r²SCAN+rVV10 predicts that the C8H24Cl4N2Pb(110) surface (space group Cmc21) (terminated by a half layer of H over H (out of 3 H), H (out of H2Cl), C, C (out of CCl), a half layer of H, H, a half layer of H, a half layer of H, C, Cl (out of CCl), C, H, HCl (out of H2Cl), 2 H (out of 3 H), a half layer of H and Pb, from the bulk band edges) has an electron affinity of 2.2 eV.
HSE predicts that the Ba3 Cu2 O5(112) surface (space group Immm) (terminated by a half layer of BaO over Cu, from the bulk band edges) has an electron affinity of 2.2 eV.
HSE predicts that the (010) surface of MgZn2Se3 (space group Cc) (ending in Zn2Se2 over MgZnSe2, from the bulk band edges) has an electron affinity of 3.8 eV.
HSE gives the Be1 Hg1 S2(110) surface (space group Pna21) (terminated by BeS over BeS, from the bulk band edges) an electron affinity of 4.1 eV.
HSE predicts that the (100) facet of tausonite (SrTiO3) (terminated by SrO over TiO2, from the bulk band edges) has an electron affinity of 1.0 eV. In the lab, SrTiO3 (Pm-3m) shows an electron affinity of 3.9 eV.
r²SCAN+rVV10 gives the K2 Mn1 P2 S6(010) surface (space group P21/c) (terminated by K over S, from the bulk band edges) an electron affinity of 2.2 eV.
r²SCAN gives the (010) surface of Y2CrS4 (space group Pca21) (ending in S (out of YCrS3) over YCrS2 (out of YCrS3) and Y, from the bulk band edges) an electron affinity of 4.4 eV.
r²SCAN+rVV10 predicts that the B4 H16 U1(100) surface (space group Cmcm) (terminated by 2 H over H, B, H (out of 3 H) and 2 H, from the bulk band edges) has an electron affinity of 6.6 eV.
HSE predicts that the (001) surface of KSb2(PO4)(SO4)2 (space group P-1) (ending in O over S, 2 O, O and K, from the bulk band edges) has an electron affinity of 3.6 eV.
r²SCAN gives the (11-20) surface of La3AlVS7 (space group P63) (ending in La over LaS2, from the bulk band edges) an electron affinity of 1.6 eV.
HSE gives the Ga1 Mn1 S7 Y3(10-10) surface (space group P63) (terminated by a half layer of Mn over S, from the bulk band edges) an electron affinity of 2.7 eV.
r²SCAN predicts that the Mg1 O4 Zn3(010) surface (space group Pmn21) (terminated by Zn2O2 over MgZnO2, from the bulk band edges) has an electron affinity of 4.5 eV.
r²SCAN gives the Ba1 O12 Sr3 Zr4(010) surface (space group Pm) (terminated by 2 O over 2 Zr, from the bulk band edges) an electron affinity of 1.7 eV.
r²SCAN+rVV10 gives the C1 Gd3 I3(10-1) surface (space group P21/m) (terminated by 2 I over Gd, from the bulk band edges) an electron affinity of 3.4 eV.
r²SCAN gives the Pt2 S4 Sr1(100) surface (space group P21/m) (terminated by Sr over 2 S, from the bulk band edges) an electron affinity of 3.6 eV.
HSE predicts that the Co1 O8 P2 Sr2(100) surface (space group P21/c) (terminated by SrO over O, from the bulk band edges) has an electron affinity of 1.2 eV.
r²SCAN+rVV10 predicts that the (21-30) surface of hexagonal LaBr3 (space group P63/m) (ending in 2 Br over Br and La, from the bulk band edges) has an electron affinity of 3.9 eV.
r²SCAN+rVV10 predicts that the Ga1 S9 Y5(11-1) surface (space group P-1) (terminated by Y5S9 over 2 Ga, from the bulk band edges) has an electron affinity of 3.6 eV.
r²SCAN+U gives the cubic RbNiF3(100) surface (space group Pm-3m) (terminated by NiF2 over RbF, from the bulk band edges) an electron affinity of 2.8 eV.
r²SCAN+rVV10 predicts that the Cl4 Zr1(010) surface (space group P2/c) (terminated by 2 Cl over Zr, from the bulk band edges) has an electron affinity of 4.5 eV.
HSE predicts that the C16H12CoN6S2(201) surface (space group C2/c) (terminated by H over S (out of C2HNS), H (out of C2HNS), C (out of CH), C2H, H (out of CHN), a half layer of H2N2, CN (out of CHN), C, H (out of CH), C, H, C2NS (out of C2HNS), Co, C2HN (out of C2HNS) and C, from the bulk band edges) has an electron affinity of 2.6 eV.
r²SCAN predicts that the perovskite CaHfO3(001) surface (terminated by 2 O over O, from the bulk band edges) has an electron affinity of 1.3 eV.
HSE gives the Ba2 Hf1 S4(110) surface (space group I4/mmm) (terminated by a half layer of S over Ba2HfS2, from the bulk band edges) an electron affinity of 4.6 eV.
r²SCAN+U predicts that the (110) surface of MnFeSi2O6 (space group C2/c) (ending in O over Mn, from the bulk band edges) has an electron affinity of 3.1 eV.
HSE predicts that the Cu1 F3 O2(001) surface (space group P2/m) (terminated by O over O, from the bulk band edges) has an electron affinity of 7.4 eV.
HSE predicts that the C2 N7 Pt1 Sr6(110) surface (space group P21212) (terminated by 2 Sr over N, C, Sr, N, 2 N, N, Sr, C, N, 2 Sr, Sr, N, Sr, N and N, from the bulk band edges) has an electron affinity of 2.1 eV.
HSE predicts that the (001) surface of CsCrP2O7 (space group P21/c) (ending in O over O and Cs, from the bulk band edges) has an electron affinity of 2.9 eV.
HSE predicts that the (110) surface of Tm2MgSe4 (space group Fd-3m) (ending in half a plane of Tm over Se, from the bulk band edges) (remark: 4f levels left out) has an electron affinity of 3.9 eV.
r²SCAN predicts that the Ge7 Si9(1-20) surface (space group P1) (terminated by Ge3Si5 over Ge4Si4, from the bulk band edges) has an electron affinity of 4.3 eV.
HSE predicts that the B1 O9 Pr3 W1(10-10) surface (space group P63) (terminated by 2 O over O, from the bulk band edges) (remark: 4f levels left out) has an electron affinity of 3.4 eV.
r²SCAN gives the Ba1 F6 Ge1(14-50) surface (space group R-3) (terminated by F (out of BaGeF2) over a half layer of F, a half layer of F, BaGeF (out of BaGeF2) and 2 F, from the bulk band edges) an electron affinity of 2.5 eV.
r²SCAN gives the Ba1 Cu2 S2(100) surface (space group Pnma) (terminated by Ba over S, from the bulk band edges) an electron affinity of 1.5 eV.